First-principles data

a-InGaZnO$_4$ (cooling rate 270 K/ps), O atom (bonded to 2 In and 1 Ga at 1.89 to 2.19 Å), quenched structure 4, no defects by r2SCAN with semicore states (remark: such values missed their lab check; a learned potential made the glass) → C_Q(¹⁷O) 4.85 MHz